Calculated properties

cubic indium oxide, S_O, charge +1, spin 1/2, about C1 symmetry, nucleus: In with 5 O at 2.09 to 2.22 Å and 1 S at 2.81 Å, 2.81 Å from the atom with the most spin / DD-PBE0 on HSE06 geometries (remark: this charge is never the stable one; the isotropic part lacks core polarization) / isotropic ¹¹⁵In hyperfine coupling a: -48.4 MHz / axial ¹¹⁵In hyperfine coupling b (A∥ = a + 2b): 8.68 MHz
IGZO (P2/m), W_In-V_Ga pair, Ga and Zn ordered in rows, charge +1, spin 1/2, on the In site with 6 O at a mean 2.19 Å, about C1 symmetry, nucleus: In with 6 O at 2.14 to 2.21 Å, 4.85 Å from the atom with the most spin / r2SCAN on HSE06 geometries (remark: not fully relaxed; the isotropic part lacks core polarization) / isotropic ¹¹⁵In hyperfine coupling a: -2.51 MHz / axial ¹¹⁵In hyperfine coupling b (A∥ = a + 2b): 0.13 MHz